Calculated properties

Ti5Mo (P4/mmm, No. 123); DFT (r2SCAN); Ti 3d PDOS per atom integrated over occupied states 2.9; normalized first moment of the occupied Ti 3d projected density of states about EF -1.14 eV; Mo 4d PDOS per atom integrated over occupied states 5.6; normalized first moment of the occupied Mo 4d projected density of states about EF -1.86 eV
Mg6PtIn (R-3m, No. 166); DFT (r2SCAN); ε2^inter(3 eV) 9.6; ε2^inter(5 eV) 3.0
Rb9O2 (P21/m, No. 11); r2SCAN+rVV10; computed band gap 0.00 eV
CsAgNiF5 (Imma, No. 74); r2SCAN+U; saturation magnetization 0.087 T
NaCaIrH6 (F-43m, No. 216); DFT (r2SCAN); Bader volume averaged over Na sites 8.6 Å^3; Bader volume averaged over Ca sites 13.2 Å^3; Bader volume averaged over Ir sites 19.7 Å^3; Bader volume averaged over H sites 8.5 Å^3
SrPt2Au3 (P6/mmm, No. 191); DFT (r2SCAN); single-crystal elastic constant C11 168 GPa; single-crystal elastic constant C12 92.4 GPa; single-crystal elastic constant C13 105 GPa; single-crystal elastic constant C33 245 GPa; single-crystal elastic constant C44 49.0 GPa
Y2ZrIr4Ga3 (P-4m2, No. 115); DFT (r2SCAN); nearest-neighbour bond length d(Ir–Ga) 2.47 Å; nearest-neighbour bond length d(Zr–Ir) 2.64 Å; nearest-neighbour bond length d(Y–Ga) 3.12 Å
PbTa3(PO4)6 (R3, No. 146); DFT (r2SCAN); P 3p PDOS per atom integrated over occupied states 1.0; normalized first moment of the occupied P 3p projected density of states about the VBM -6.91 eV; O 2p PDOS per atom integrated over occupied states 5.0; normalized first moment of the occupied O 2p projected density of states about the VBM -4.67 eV
Ba13Sr2 (P-1, No. 2); DFT (r2SCAN); Bader volume averaged over Ba sites 63.6 Å^3; Bader volume averaged over Sr sites 73.7 Å^3
Sc2HfPt3Ge3 (Amm2, No. 38); DFT (r2SCAN); single-crystal elastic constant C11 227 GPa; single-crystal elastic constant C12 134 GPa; single-crystal elastic constant C13 131 GPa; single-crystal elastic constant C22 240 GPa; single-crystal elastic constant C23 111 GPa; single-crystal elastic constant C33 256 GPa
strontium iron tungstate (P-1, No. 2); r2SCAN+U; VB1–VB2 splitting in the spin channel of the VBM 0.02 eV
Sn4Sb3 (R-3m, No. 166); r2SCAN+rVV10; real part of the dielectric function at 633 nm -36; absorptive part ε2 of the complex permittivity for 633 nm light 30
Y2Mn3RuSi4 (P-4m2, No. 115); DFT (r2SCAN); magnetic moment at the Ru site 0.08 μB
C18H6Br2N2O2 (P21/c, No. 14); r2SCAN + spin-orbit coupling; r2SCAN-calculated gap including spin-orbit effects 1.25 eV
Ag2AlF6 (P21/c, No. 14); DFT (r2SCAN); Vzz(Ag) -9.87 ×10²¹ V/m²; EFG asymmetry (Ag) 0.39; Vzz(Al) 0.99 ×10²¹ V/m²; EFG asymmetry (Al) 0.35; absolute value of eQV_zz/h at the aluminum nucleus 3.52 MHz; maximum aluminum nuclear quadrupole resonance (NQR) frequency 1.03 MHz
YAu2InGa (P4/nmm, No. 129); DFT (r2SCAN); CIELAB lightness L* 75; a* value 3; CIE 1976 b* coordinate 2; CIELAB chroma 4